compound & symmetry & case & functional & remark & formation energy E_f [eV] \\
\hline
C2Si7Sn & No. 8 & neutral vacancy on the silicon sublattice (VSi) (site 4 of 7), 30-atom cell, from the pure elements & HSE06 hybrid DFT & doubtful: it includes the strain energy of another functional's geometry & 4.1 \\
As2In6N3P & No. 8 & neutral vacancy on the indium sublattice (VIn) (site 6 of 6), 36-atom cell, from the pure elements & optB88-vdW & doubtful: it includes the strain energy of another functional's geometry & 1.9 \\
alpha-CdCs2I4 & No. 11 & neutral vacancy on the iodine sublattice (VI) (5-fold site), 28-atom cell, from the pure elements & DFT-LDA & doubtful: it includes the strain energy of another functional's geometry & 3.1 \\
CaCu3S3 & No. 148 & neutral native sulfur interstitial (S(i)), 28-atom cell, from the pure elements & DFT (PBEsol) & - & 1.2 \\
NbMnRu2 & P4/mmm & neutral Nb-on-Mn antisite, 32-atom cell, from the pure elements & r2SCAN+rVV10 & - & -0.1 \\
HfN2W3 & No. 99 & neutral vacancy on the nitrogen sublattice (VN) (next to 4 Hf and 2 W), 24-atom cell, from the pure elements & HSE06 hybrid DFT & doubtful: it includes the strain energy of another functional's geometry & 3.2 \\
Mo2S8TaV & No. 44 & neutral vacancy on the sulfur sublattice (v(S)) (site 3 of 4), 24-atom cell, from the pure elements & rVV10 & - & 3.2 \\
GeSi11 & No. 146 & neutral silicon-on-germanium antisite defect (SiGe), 48-atom cell, Si-rich & PET-OMat-S (machine-learned potential) & - & 0.1 \\